1. Si–Si cleavage through H3PO4-assisted water attack on SiH2(OH)-SiH3 (a molecular model of silicon) in aqueous solution, 3 extra explicit H2O, [etchant] = 1 M, direct route, no adduct: ωB97M-V/SMD//B3LYP-D4 (remark: this method missed its lab check) Gibbs free energy of activation ΔG‡ at 25 °C for the greatest climb from the reactants or any previously reached minimum 114.4 kJ mol⁻¹, decadic logarithm of the Eyring–Polanyi rate per bond in s⁻¹ at 25 °C with etchant at 1 mol dm⁻³ -7.2, log_10 of the second-order transition-state theory rate constant per bond in M⁻¹ s⁻¹ (25 °C, dilute limit) -7.2
2. Si–N bond scission by N(CH3)4⁺/OH⁻ in water for the Si(NH2)(OH)2-NH2 cluster model of silicon nitride, microsolvated by 3 additional H2O, c(preassociated etchant) = 1 mol/L, associative path: ωB97M-V/C-PCM//B3LYP-D4 (remark: this method missed its lab check; ωB97M-V's Si-N barriers are far below those from measured etch rates) Gibbs free energy of activation ΔG‡ at 25 °C for the greatest climb from the reactants or any previously reached minimum 50.5 kJ mol⁻¹, log10 of the Eyring rate constant per bond (s⁻¹) at 25 °C and 1 M preassociated etchant 3.9
3. aqueous GeH3-SiH3 + HF + H3O⁺ reaction (Ge–Si cleavage, SiGe cluster model), with 3 extra waters treated explicitly, 1 mol L⁻¹ preassembled etchant, direct pathway involving no adduct: PBE0-D3(BJ)/SMD//B3LYP-D4 (remark: this method missed its lab check; ωB97M-V's barriers for Ge and SiGe are far above those from measured etch rates) Gibbs free energy of activation ΔG‡ at 25 °C for the greatest climb from the reactants or any previously reached minimum 186.5 kJ mol⁻¹, log10 of the Eyring rate constant per bond (s⁻¹) at 25 °C and 1 M preassociated etchant -19.9
4. aqueous oxidation of the Si-Si bond of SiF3-SiH2BH3⁻ (a cluster model of boron-doped silicon) by peracetic acid, stepwise oxidation mechanism, 3 additional explicit waters, etchant concentration 1 mol/L: ωB97M-V/SMD//B3LYP-D4 (remark: this method missed its lab check) Gibbs free energy of activation ΔG‡ at 25 °C for the greatest climb from the reactants or any previously reached minimum 71.6 kJ mol⁻¹, decadic logarithm of the Eyring–Polanyi rate per bond in s⁻¹ at 25 °C with etchant at 1 mol dm⁻³ 0.2, log_10 of the second-order transition-state theory rate constant per bond in M⁻¹ s⁻¹ (25 °C, dilute limit) 0.2
5. Sc-O bond-breaking reaction in aqueous etching of Sc silicate by the F⁻ ion (cluster model Sc(OH)2(H2O)-OSi(OH)3), with 3 extra explicit water molecules and 1 M etchant, route where the new group first attaches to the metal: LC-ωPBE-D3(BJ)/SMD//B3LYP-D4 (remark: this method missed its lab check; the metal has fewer neighbors than in many solids, so may react far more easily than its film; the metal may hold too few waters; ωB97M-V's barriers on metals are below measured ones; forms with a further bridge, which can be much lower, were left out) Gibbs free energy of activation ΔG‡ at 25 °C for the greatest climb from the reactants or any previously reached minimum 42.5 kJ mol⁻¹, decadic logarithm of the Eyring–Polanyi rate per bond in s⁻¹ at 25 °C with etchant at 1 mol dm⁻³ 5.3
6. water-induced Ge–N bond breaking at an oxidized germanium nitride surface under aqueous conditions (cluster model: GeF3-NHGe(OH)3), pure water, 3 explicit water molecules added, associative alternative to the lowest pathway identified: ωB97M-V/SMD//B3LYP-D4 (remark: this method missed its lab check; rough, as a constrained structure stands in for a saddle) Gibbs free energy of activation ΔG‡ at 25 °C for the greatest climb from the reactants or any previously reached minimum 43.7 kJ mol⁻¹
7. Si-Si bond cleavage in Si(SiH3)F2-SiH3 (a cluster model of silicon) by F⁻ in aqueous solution, 6 extra explicit H2O, [etchant] = 1 M, associative pathway: PBE0-D3(BJ)/SMD//B3LYP-D4 (remark: this method missed its lab check) Gibbs energy of activation at 25 °C taken as the largest increase from the reactants or any preceding minimum on or off the reaction path 63.4 kJ mol⁻¹, decadic logarithm of the Eyring–Polanyi rate per bond in s⁻¹ at 25 °C with etchant at 1 mol dm⁻³ 1.7
8. reaction of HF with Si(NH2)3–NHBH2 (model compound for SiBN) that cleaves the Si–N linkage in aqueous solution, 3 extra explicit H2O, [etchant] = 1 M, associative pathway: r²SCAN-D4/SMD//B3LYP-D4 (remark: this method missed its lab check; probably overstates the barrier, as another protonated group would leave first; ωB97M-V's Si-N barriers are far below those from measured etch rates) Gibbs free energy of activation ΔG‡ at 25 °C for the greatest climb from the reactants or any previously reached minimum 85.6 kJ mol⁻¹
9. the aqueous cleavage of the Zn-O bond of Zn(OH)(H2O)2-OIn(OH)2(H2O) (a cluster model of an oxide of In, Ga, Zn or Sn, such as IGZO or ITO) by HCl, 3 further explicit waters, etchant at 1 mol/L, its parts already together, a path on which the metal first binds the new group: ωB97M-V/C-PCM//B3LYP-D4 (remark: this method missed its lab check; the metal has fewer neighbors than in many solids, so may react far more easily than its film; the metal may hold too few waters; ωB97M-V's barriers on metals are below measured ones; forms with a further bridge, which can be much lower, were left out) Gibbs free energy of activation ΔG‡ at 25 °C for the greatest climb from the reactants or any previously reached minimum 40.1 kJ mol⁻¹, log10 of the Eyring rate constant per bond (s⁻¹) at 25 °C and 1 M preassociated etchant 5.8
10. H3O⁺-mediated Si–N hydrolysis in the SiN_x cluster model Si(NH2)(OH)2-NH2 in aqueous acid, 3 extra explicit H2O, [etchant] = 1 M, second alternative to the lowest path found, associative: r²SCAN-D4/SMD//B3LYP-D4 (remark: this method missed its lab check; ωB97M-V's Si-N barriers are far below those from measured etch rates) Gibbs free energy of activation ΔG‡ at 25 °C for the greatest climb from the reactants or any previously reached minimum 31.7 kJ mol⁻¹
11. the aqueous cleavage of the In-O bond of In(OH)2(H2O)-OGa(OH)2(H2O) (a cluster model of an oxide of In, Ga, Zn or Sn, such as IGZO or ITO) by F⁻, 3 further explicit waters, etchant at 1 mol/L, a path on which the metal first binds the new group: ωB97M-V/C-PCM//B3LYP-D4 (remark: this method missed its lab check; the metal has fewer neighbors than in many solids, so may react far more easily than its film; the metal may hold too few waters; ωB97M-V's barriers on metals are below measured ones; forms with a further bridge, which can be much lower, were left out) Gibbs free energy of activation ΔG‡ at 25 °C for the greatest climb from the reactants or any previously reached minimum 33.9 kJ mol⁻¹
12. Si–Si bond scission in SiF3-Si(SiH3)(GeH3)2 (SiGe cluster model) by aqueous F⁻, plus 3 explicit H2O, etchant conc. 1 M, proceeding associatively on a path other than the lowest found: ωB97M-V/C-PCM//B3LYP-D4 (remark: this method missed its lab check; rough, as a constrained structure stands in for a saddle) Gibbs free energy of activation ΔG‡ at 25 °C for the greatest climb from the reactants or any previously reached minimum 49.5 kJ mol⁻¹
13. HO2⁻-mediated Si–H bond oxidation of the Si model cluster SiH(SiH3)2–H in water, stepwise oxidation mechanism, 4 additional explicit waters, etchant concentration 1 mol/L: DLPNO-CCSD(T)/CBS//B3LYP-D4 plus ωB97M-V/SMD solvation (remark: this method missed its lab check) Gibbs free energy of activation ΔG‡ at 25 °C for the greatest climb from the reactants or any previously reached minimum 71.1 kJ mol⁻¹, decadic logarithm of the Eyring–Polanyi rate per bond in s⁻¹ at 25 °C with etchant at 1 mol dm⁻³ 0.3
14. aqueous-phase Hf–O bond scission in the cluster model Hf(OH)3–OZr(OH)3 of doped or mixed HfO2, etchant H2O2 with its O–O bond unbroken, explicit solvation by 3 extra H2O, etchant conc. 1 M, alternate mechanism to the lowest found, via initial addition of the new ligand to the metal: LC-ωPBE-D3(BJ)/SMD//B3LYP-D4 (remark: this method missed its lab check; the metal has fewer neighbors than in many solids, so may react far more easily than its film; the metal may hold too few waters; ωB97M-V's barriers on metals are below measured ones; forms with a further bridge, which can be much lower, were left out) Gibbs free energy of activation ΔG‡ at 25 °C for the greatest climb from the reactants or any previously reached minimum 60.2 kJ mol⁻¹
15. aqueous cleavage of the Hf-O bond of Hf(OH)3-OZr(OH)3 (a cluster model of doped or mixed HfO2) by HF, explicit solvation by 3 extra H2O, etchant conc. 1 M, alternate mechanism to the lowest found, via initial addition of the new ligand to the metal: LC-ωPBE-D3(BJ)/SMD//B3LYP-D4 (remark: this method missed its lab check; the metal has fewer neighbors than in many solids, so may react far more easily than its film; the metal may hold too few waters; ωB97M-V's barriers on metals are below measured ones; forms with a further bridge, which can be much lower, were left out) Gibbs free energy of activation ΔG‡ at 25 °C for the greatest climb from the reactants or any previously reached minimum 51.9 kJ mol⁻¹
16. ClO⁻-mediated Ge–Ge bond oxidation of the Ge model cluster Ge(GeH3)2(OH)–GeH3 in water, 3 additional explicit water molecules, 1 M etchant, single-step oxidation: ωB97M-V/C-PCM//B3LYP-D4 (remark: this method missed its lab check; only the oxidant's O transfer was searched, and its Cl transfer may be much faster; ωB97M-V's barriers for Ge and SiGe are far above those from measured etch rates) Gibbs free energy of activation ΔG‡ at 25 °C for the greatest climb from the reactants or any previously reached minimum 84.1 kJ mol⁻¹, decadic logarithm of the Eyring–Polanyi rate per bond in s⁻¹ at 25 °C with etchant at 1 mol dm⁻³ -1.9
17. the aqueous cleavage of the Si-O bond of Si(OSiH3)F2-OSiH3 (a cluster model of SiO2) by water, 2 further explicit waters, in pure water, associative path: ωB97M-V/C-PCM//B3LYP-D4 (remark: this method missed its lab check) Gibbs free energy of activation ΔG‡ at 25 °C for the greatest climb from the reactants or any previously reached minimum 63.9 kJ mol⁻¹, base-10 logarithm of the per-bond Eyring rate (s⁻¹) in neat water at 25 °C 1.6
18. the aqueous cleavage of the Si-Si bond of SiHF2-SiH3 (a cluster model of silicon) by OH⁻ with N(CH3)4⁺, 3 further explicit waters, etchant at 1 mol/L, its parts already together, associative path: r²SCAN-D4/SMD//B3LYP-D4 (remark: this method missed its lab check) Gibbs free energy of activation ΔG‡ at 25 °C for the greatest climb from the reactants or any previously reached minimum 54.2 kJ mol⁻¹, log10 of the Eyring rate constant per bond (s⁻¹) at 25 °C and 1 M preassociated etchant 3.3
19. F⁻-induced Sn–O bond scission in the SnO2 model cluster Sn(OH)3-OSn(OH)3 in water, with 6 extra explicit water molecules and 1 M etchant, route where the new group first attaches to the metal: ωB97M-V/SMD//B3LYP-D4 (remark: this method missed its lab check; rough, as its top isn't a saddle; the metal has fewer neighbors than in many solids, so may react far more easily than its film; the metal may hold too few waters; ωB97M-V's barriers on metals are below measured ones; forms with a further bridge, which can be much lower, were left out) Gibbs free energy of activation ΔG‡ at 25 °C for the greatest climb from the reactants or any previously reached minimum 46.1 kJ mol⁻¹, decadic logarithm of the Eyring–Polanyi rate per bond in s⁻¹ at 25 °C with etchant at 1 mol dm⁻³ 4.7
20. wet-etch step in which aqueous OH⁻ breaks the Zr-O bond of the ZrO2 cluster model Zr(OH)3-OZr(OH)3, 2 additional explicit water molecules, 1 M etchant, hydrolysis: ωB97M-V/C-PCM//B3LYP-D4 (remark: this method missed its lab check; the metal has fewer neighbors than in many solids, so may react far more easily than its film; the metal may hold too few waters; ωB97M-V's barriers on metals are below measured ones; forms with a further bridge, which can be much lower, were left out) Gibbs free energy of activation ΔG‡ at 25 °C for the greatest climb from the reactants or any previously reached minimum 68.9 kJ mol⁻¹, decadic logarithm of the Eyring–Polanyi rate per bond in s⁻¹ at 25 °C with etchant at 1 mol dm⁻³ 0.7
21. F⁻-induced Ga–O bond scission in the Ga2O3 model cluster Ga(OH)2(H2O)-OGa(OH)2(H2O) in water, with 3 extra explicit water molecules and 1 M etchant, route where the new group first attaches to the metal: LC-ωPBE-D3(BJ)/SMD//B3LYP-D4 (remark: this method missed its lab check; the metal has fewer neighbors than in many solids, so may react far more easily than its film; the metal may hold too few waters; ωB97M-V's barriers on metals are below measured ones; forms with a further bridge, which can be much lower, were left out) Gibbs free energy of activation ΔG‡ at 25 °C for the greatest climb from the reactants or any previously reached minimum 32.6 kJ mol⁻¹, decadic logarithm of the Eyring–Polanyi rate per bond in s⁻¹ at 25 °C with etchant at 1 mol dm⁻³ 7.1
22. the aqueous cleavage of the Si-O bond of Si(CH3)(OH)2-OSiH3 (a cluster model of a low-k organosilicate) by H3PO4, 4 further explicit waters, etchant at 1 mol/L, associative path: ωB97M-V/C-PCM//B3LYP-D4 (remark: this method missed its lab check) Gibbs free energy of activation ΔG‡ at 25 °C for the greatest climb from the reactants or any previously reached minimum 84.6 kJ mol⁻¹, decadic logarithm of the Eyring–Polanyi rate per bond in s⁻¹ at 25 °C with etchant at 1 mol dm⁻³ -2.0
23. wet-etch step in which aqueous HF2⁻ breaks the Si-O bond of the SiO2 cluster model SiF3-OSi(OH)3, plus 6 explicit H2O, etchant conc. 1 M, proceeding associatively on a path other than the lowest found: r²SCAN-D4/SMD//B3LYP-D4 (remark: this method missed its lab check; rough, as a constrained structure stands in for a saddle) Gibbs free energy of activation ΔG‡ at 25 °C for the greatest climb from the reactants or any previously reached minimum 37.0 kJ mol⁻¹
24. aqueous cleavage of the Si-Si bond of Si(OH)-Si at a corner of a ten-atom cage cut from silicon and capped with H, as on a (111) face (a cluster model of silicon) by acid hydrolysis with H3O⁺, 3 extra explicit H2O, [etchant] = 1 M, direct route, no adduct: LC-ωPBE-D3(BJ)/SMD//B3LYP-D4 (remark: this method missed its lab check; probably too high, as the hydronium must stay beside the bond) Gibbs free energy of activation ΔG‡ at 25 °C for the greatest climb from the reactants or any previously reached minimum 173.3 kJ mol⁻¹, decadic logarithm of the Eyring–Polanyi rate per bond in s⁻¹ at 25 °C with etchant at 1 mol dm⁻³ -17.6